Calculated properties

Formula	Space group	System	Functional	Unrelaxed E_form [eV]	Change in total magnetic moment [Bohr magnetons]
Sr(NO3)2	Pa-3	neutral Sr vacancy, Sr-rich	DFT (r2SCAN)	12.20	2